First-principles data

Compound	Symmetry	System	Functional	off-center displacement of N [Å]
sapphire (Al2O3)	-	N substitutional on O (N_{O}), in the q = -1 charge state	DFT-r2SCAN	0.03
cubic C	Fd-3m	substitutional N (N_{C}), in the q = +1 charge state	DFT-r2SCAN	0.00